[mBJ] ZnSnO2 in Pm: calculated electronic band gap = 1.59 eV